Computed values

The (11-20) surface of Ba2TlPCl2 in P-6m2 (4.4 Å film) was studied in WC, where its ionization energy equals 3.00 eV.
orthorhombic MgCaSrPAs in Cmc21, orthorhombic was studied in r²SCAN, where its lattice constant a equals 4.313 Å, its lattice constant b equals 16.66 Å and its lattice constant c equals 7.221 Å.
Within PET-OMat-S (machine-learned potential), hexagonal Ag3Au2Y3 in P-62m, hexagonal is found to have a shear modulus (Hill average) of 27.19 GPa, a Young's modulus (Hill average) of 72.50 GPa, an elastic constant C11 of 110.5 GPa, an elastic constant C12 of 54.47 GPa, an elastic constant C13 of 58.35 GPa and an elastic constant C33 of 91.83 GPa.
A neutral Zn vacancy (site 2 of 3) in Sc2Zn3O6 in R3m (44-atom cell) was studied in r²SCAN+rVV10, where its calculated widest gap near the Fermi level equals 2.274 eV and its calculated gap between filled and empty levels equals 0.191 eV.
Within HSE06, monoclinic Fe2Ca2Ge2N(010) in C2/m, monoclinic (9.8 Å film) is found to have a work function of 3.71 eV.
Within r²SCAN, rhombohedral BiAlS2(11-20) in R-3m, rhombohedral (10.5 Å film) is found to have an electron affinity of 4.54 eV.
monoclinic WCrMg6N8 in Cm, monoclinic was studied in PET-OMat-S+D3(BJ) (machine-learned potential), where its bulk modulus equals 121 GPa.
Within r²SCAN, an Y dopant on a Sc site (10-fold site) in tetragonal Zn4RuSc2 in P4/nmm, tetragonal (1 in 8) is found to have a substitution energy of 0.83 eV.
A neutral Hf vacancy in trigonal ZrHfC in P3m1, trigonal (27-atom cell) was studied in mBEEF, where its density of states within about 0.4 eV of the Fermi level equals 0.704 states/eV per atom.
Within r²SCAN+rVV10, monoclinic Pt2SnHfSe8 in C2/m, monoclinic is found to have a density of states within about 0.4 eV of the Fermi level of 0.185 states/eV per atom.
Within PBEsol, rhombohedral In2Pd4LaMg(11-20) in R-3m, rhombohedral (9.1 Å film) is found to have a calculated band gap of 0.00 eV.
A Mo dopant on a vanadium site in tetragonal GaRuV in I4mm, tetragonal (1 in 9) was studied in PBEsol, where its density of states within about 0.4 eV of the Fermi level equals 0.620 states/eV per atom.
Within MACE-MPA-0 (machine-learned potential), Cu9Co2Sb in P-3m1 (remark: not the ground state) is found to have an energy of formation of 0.18 eV/atom.
A neutral C vacancy in hexagonal ZrHfCGe in P-6m2, hexagonal (32-atom cell) was studied in r²SCAN, where its mean outward shift of the defect site's first shell of neighbours equals 0.055 Å and its largest shift of a host atom equals 0.057 Å.
A neutral Ni vacancy (site 1 of 3) in TaRhNi2 in Amm2 (32-atom cell, from the pure elements) was studied in PBEsol, where its defect formation energy equals 2.20 eV.
Within r²SCAN, a Zn dopant on a Mg site in cubic PdPtZrMg in F-43m, cubic (1 in 8) is found to have a substitution energy of 0.37 eV.